First-principles data

Crystal; Space group; Case; Method; Remark; Result
α-quartz SiO2; P3221; Ag on Si's site, net spin 1 μB at charge -2 and 0 μB at charge -3, in a metastable form at charge -3; r2SCAN meta-GGA; "an unsure charge correction; such energies were too low in their lab check"; "E_abs for electron photoemission to the conduction band from q = -3 (vertical) 2.75 eV; E_em for hole capture at q = -3 (vertical, if radiative) 3.86 eV"
monoclinic ZrO2; P21/c; As on O's site, on the O site with 4 Zr neighbours at a mean 2.21 Å, net spin 0 μB at charge +3 and 1 μB at charge +2, in a metastable form at charge +2; DD-r2SCAN; "it has rearranged away from the named sites; one charge is never the lowest (negative U); such values missed their lab check"; E_abs for electron photoemission to the conduction band from q = +2 (vertical) 2.16 eV
monoclinic HfO2; P21/c, no. 14; Sr-for-Hf substitution adjacent to the O vacancy, O site in a shell of 3 Hf, mean radius 2.08 Å, charge states +1 and 0 with net moments of 1 μB and 0 μB respectively; HISS; "one charge is never the lowest (negative U); the host also self-traps holes; such values missed their lab check"; vertical optical transition energy for hole ionization at q = +1 2.50 eV
C-type Y2O3; -; Sb-for-Y substitution, Y site in a shell of 6 O, mean radius 2.28 Å, charge states -2 and -3 with net moments of 0 μB and 1 μB respectively; r2SCAN meta-GGA; "it has rearranged away from the named sites; one charge is never the lowest (negative U); one charge would lose its carrier to a band; such energies were too low in their lab check"; E_abs for electron photoemission to the conduction band from q = -3 (vertical) 1.86 eV
w-AlN; -; Ir-for-Al substitution, total spin moment of 2 μB in the -2 charge state and 1 μB in the -3 charge state, with a metastable structure in the -3 charge state; r2SCAN meta-GGA; such energies were too low in their lab check; "E_abs for electron photoemission to the conduction band from q = -3 (vertical) 1.19 eV; E_em for hole capture at q = -3 (vertical, if radiative) 3.71 eV"
alpha-Al2O3; R-3c, no. 167; Y-for-Al substitution adjacent to the O vacancy, total magnetization (μB): 0 for q = 0, 1 for q = -1; HSE06 hybrid DFT; such energies were too low in their lab check; "E_abs for electron photoemission to the conduction band from q = -1 (vertical) 2.45 eV; E_em for hole capture at q = -1 (vertical, if radiative) 5.67 eV"